DFT results

amorphous InGaZnO4 of low density (5.24 g/cm³), In atom (neighbours O at 2.09, 2.12, 2.12, 2.29 and 2.34 Å; nearest metal Zn at 3.10 Å; 2.35 Å from the defect) at an O vacancy (charge +1; the missing O was bonded to 2 In, 1 Ga and 1 Zn; nearest metals Ga at 1.8 Å, Zn at 2.3 Å, In at 2.4 Å, In at 3.1 Å and Ga at 3.7 Å)
functional: r²SCAN
remark: a learned potential made the glass; this form is never the stable one in HSE06
net s spin on the atom (in its PAW sphere): 0.006 electrons
net p spin on the atom (in its PAW sphere): 0.001 electrons
net d spin on the atom (in its PAW sphere): 0.001 electrons

aqueous conversion of [MoO3(C2H4NO2)(H2O)]⁻ (distorted octahedral, singlet, ligand bound by 1 amine N and 1 carboxyl O) to [MoO3(C2H4NO2)]⁻ (trigonal bipyramidal, singlet, ligand bound by 1 amine N and 1 carboxyl O), balanced by liquid water; ligand, in any protonation state: glycinate
functional: ωB97M-V/SMD//B3LYP-D4 with no outer waters
remark: not checked against measurements
standard Gibbs energy change at 25 °C: -6.3 kJ/mol

MoO2Cl2 on O-precovered Mo(110) (10.7 O/nm²), 1.12 nm² cell
functional: rev-vdW-DF2
remark: the layer rearranges into a higher form than its reference, and a lower one may exist; an adsorbed state may be short-lived; it may split as it lands; the layer has a lower arrangement that the search missed
net Bader charge on the adsorbate: -1.65 e
work function change on adsorption: -0.04 eV
highest harmonic wavenumber of the adsorbate: 594 cm-1

clean a-HfO2 surface, reaction MoCl5 → MoCl4* + Cl* at a full inhibitor layer of aniline (bound by aniline → C6H6N* + H*; 1.7 per nm²), less one molecule per cell,, 1.19 nm² cell, gas at 10 Pa
functional: transition-state theory on r²SCAN+rVV10
remark: not checked against measurements; one patch of a glass that a learned potential made; the reference layer relaxed to a lower form; with estimated vibrations
log10 of the prefactor of the reaction from the adsorbed state in s⁻¹ (400 °C): 13.5
log10 of the rate constant of the reaction from the adsorbed state in s⁻¹ (400 °C): 9.2